Crystal & Space group & Method & Shear elastic modulus [GPa] & Young's modulus E [GPa] \\
\hline
In2BiAs & P-4m2 & r2SCAN+rVV10 & 21 & 54 \\